DFT results

Mn3In2Cl8 [C2/m] by r2SCAN+U+rVV10 → shear modulus 5 GPa, Young's modulus 14 GPa
GeVTe6 [C2/m] by r2SCAN → shear modulus 11 GPa, Young's modulus 26 GPa
Hf2ZnN [No. 63] by r2SCAN → shear modulus 108 GPa, Young's modulus 265 GPa
CuIn3Sb2Te2 [No. 115] by PBEsol → shear modulus 20 GPa, Young's modulus 53 GPa
SrCaAl4 [F-43m] by r2SCAN → shear modulus 41 GPa, Young's modulus 99 GPa
ordered Ge0.75Si0.25O2 [No. 154] by r2SCAN → shear modulus 31 GPa, Young's modulus 75 GPa
CsCd(NO2)3 [No. 146] by r2SCAN+rVV10 → shear modulus 16 GPa, Young's modulus 42 GPa
γ-TiCu [No. 129] by r2SCAN → shear modulus 67 GPa, Young's modulus 175 GPa; vs measured: TiCu (amorphous): Young's modulus = 98.6 GPa (metallic glass)